DFT results

According to r2SCAN meta-GGA, ClCu₂IN₂ (Pmn2₁) has a density of 3.87 g/cm³, an energy above competing phases of 18 meV/atom and a cohesive energy of 3.58 eV/atom. At the r2SCAN meta-GGA level, O₆OsTl₅ (C2/m) shows a theoretical band gap of 0.00 eV.